First-principles data

compound	case	theory	remark	result
the reaction NHNH* → NHN* + H* on Pt(111)	-	optB88-vdW//rev-vdW-DF2	the same calculation in rev-vdW-DF2 missed its lab check	E_a from the adsorbed reactant 0.72 eV; E_TS − E(gas-phase reactant) -0.79 eV
interstitial N in the Ir(111) subsurface	1.7 N nm⁻², minimum-energy subsurface site no deeper than 2.15 Å	rev-vdW-DF2	-	maximum displacement of the host atoms 0.37 Å; host-lattice strain energy 1.80 eV
gas-phase reaction Al(C2H5)2(dmap) → AlH(C2H5)(dmap) + C2H4	dmap: 1-dimethylamino-2-propoxide	transition-state theory on CCSD(T)//PBE0-D3(BJ) with Lindemann falloff	the same calculation in ωB97M-V missed its lab check on main-group rates	base-10 logarithm of the reaction rate constant in s⁻¹ at 300 °C in N2 at 100 Pa -6.3
bare Rh(111)	surface Rh atom (bonded to 9 Rh, and to S of the adsorbate; 0.1 Å above the adsorbate-free surface's top heavy atom) beside intact adsorbed COS, coverage 1.01 per nm²	r2SCAN ΔSCF on r2SCAN+rVV10 geometries	its lab check passed, but had no case like this; at best metastable, as a reacted form is lower	binding energy E_b of the rhodium 3d5/2 level with respect to the Fermi energy after calibration to one experimental line 307.03 eV; Rh 3d5/2 relative binding energy (substrate line set to zero) -0.19 eV; Rh 3d5/2 BE shift from the substrate line (initial-state part only) -0.35 eV; final-state term of ΔE_B(Rh 3d5/2) relative to the substrate peak 0.16 eV
gaseous SeOCl2	name: dichlorooxoselenium	ωB97M-V//ωB97X-D3(BJ)	-	adiabatic electron affinity 2.85 eV
amorphous In-Ga-Zn oxide (In:Ga:Zn = 4:1:1)	O atom (neighbours Ga at 1.88 Å (which has 5 O), In at 2.03 Å (5 O), In at 2.15 Å (6 O); 2.77 Å from the defect) at interstitial H (charge -1; as H on metal; nearest metals Zn at 1.8 Å, In at 1.8 Å, In at 2.8 Å, Ga at 2.9 Å and In at 3.0 Å)	r2SCAN ΔSCF	not checked against measurements; a learned potential made the glass; usually not the lowest form at this charge; without the cell's charged background, about 0.2 eV higher per unit of positive charge	O 1s binding energy relative to the average for oxygen in the defect-free film -0.04 eV
amorphous oxide with a metal composition of In:Ga:Zn = 3:1:1	In atom (neighbours O at 2.11, 2.16, 2.25, 2.26, 2.35 and 2.36 Å; nearest metal In at 3.04 Å; 4.06 Å from the defect) at an O vacancy (charge +1; the missing O was bonded to 3 In; nearest metals In at 2.1 Å, In at 2.1 Å, In at 2.1 Å, Ga at 3.5 Å and In at 3.8 Å)	DFT (r2SCAN)	a learned potential made the glass; this form is never the stable one in HSE06	s contribution to the local spin moment in the PAW sphere 0.002 electrons; p-projected spin density integrated over the atomic PAW sphere 0.001 electrons; local d spin magnetization in the PAW sphere 0.000 electrons
isolated system of one neutral scandium atom and one neutral barium atom	head-on impact, CM-frame energies, lowest electronic state obtained	scalar-relativistic ωB97M-V	not checked against measurements	distance of closest approach at 1 eV 2.484 Å; distance of closest approach at 3 eV 2.120 Å; distance of closest approach at 10 eV 1.797 Å; distance of closest approach at 30 eV 1.491 Å; distance of closest approach at 100 eV 1.156 Å; distance of closest approach at 300 eV 0.876 Å
SiClF3* -> SiClF2* + F* on IrSi(011) with Si termination, in the b < a < c setting	-	RPBE//rev-vdW-DF2	-	E_TS − E(gas-phase reactant) 1.18 eV
gas-phase DEA reaction AsF2Cl + e⁻ → AsF2 + Cl⁻	-	B2GP-PLYP-D3(BJ)//ωB97X-D3(BJ)	not checked against measurements	thermochemical threshold E_th(0 K) -0.10 eV
substitutional Ti at the Ta site 3.3 Å below the Si-terminated TaSi2(10-12) surface	-	BEEF-vdW on rescaled rev-vdW-DF2 geometries	the same calculation in rev-vdW-DF2 missed its lab check on pure metals	substitution energy E_sub (Ti on the Ta site, elemental solid reference states) -0.25 eV; segregation energy relative to the equivalent site 4.2 Å below the surface (negative if this site is favored) -0.08 eV
[Zr(C3H2O4)(OH)2(H2O)3](aq)	distorted pentagonal bipyramidal, singlet, ligand bound by 2 carboxyl O; ligand, in any protonation state: malonate	ωB97M-V/SMD//B3LYP-D4 with no outer waters	-	energy of the highest occupied molecular orbital -10.042 eV; LUMO eigenvalue (state may have diffuse character) 0.555 eV; gas-to-solution transfer energy (continuum solvent model) -264.5 kJ mol⁻¹; μ 22.19 D